DFT results

tetragonal La2PdPt3Zn4 intermetallic [P-4m2]
functional: r²SCAN
electrons per atom (filled shells, Pt 5d): 9.2
band centre from the Fermi level (filled shells, Pt 5d): -3.37 eV
electrons per atom (filled shells, Zn 3d): 10
band centre from the Fermi level (filled shells, Zn 3d): -7.39 eV

Ca2SiS4 [Pnma]
functional: r²SCAN
gap slope with pressure: 2.0 meV/GPa
calculated gap slope with log volume: -0.09 eV
calculated least direct gap slope with log volume: -0.09 eV
hydrostatic bulk modulus: 45.2 GPa

orthorhombic yttrium iridium antimonide Y2IrSb [Amm2]
functional: r²SCAN
interband ε2 (0.5 eV): 29
interband ε2 (0.75 eV): 32
interband ε2 (1 eV): 31
interband ε2 (1.25 eV): 22
interband ε2 (1.5 eV): 15
interband ε2 (2 eV): 17

monoclinic magnesium cobalt oxide MgCo4O8 [C2/m]
functional: r2SCAN+U shifted to the HSE06 gap
refractive index at 589 nm (nearly perpendicular to the ab plane): 2.62
refractive index at 589 nm (at 9° from a): 2.92
refractive index at 589 nm (along b): 2.99

tetragonal strontium platinum aluminum silicide Sr2Pt4Al3Si [P-4m2]
functional: r²SCAN
density: 9.13 g/cm³

orthorhombic Pt3Cu4Zn intermetallic [Immm]
functional: r²SCAN
interband ε2 (3 eV): 11
interband ε2 (5 eV): 5.3

monoclinic strontium titanium molybdenum oxide Sr4Ti3MoO12 [C2/m]
functional: r2SCAN+U
distance to the next valence band of its spin: 0.01 eV

YScHf [Cmcm]
functional: r²SCAN
volume: 26.4 Å³/atom

CsPuSnF6 [P1]
functional: r²SCAN
magnetisation: 0.32 T

cubic YCu4Zn intermetallic [F-43m]
functional: r²SCAN
interband ε2 (0.5 eV): 51
interband ε2 (0.75 eV): 40
interband ε2 (1 eV): 30
interband ε2 (1.25 eV): 29
interband ε2 (1.5 eV): 28
interband ε2 (2 eV): 27

rhombohedral Mg4ZnSn intermetallic [R-3m]
functional: r²SCAN
calculated band gap with spin-orbit coupling: 0.00 eV

orthorhombic sodium zinc cobalt fluoride Na2ZnCoF7 [Imma]
functional: r2SCAN+U
hole mass (along a): 1.1 m_e
hole mass (along c): 6.8 m_e
hole mass (along b): 20 m_e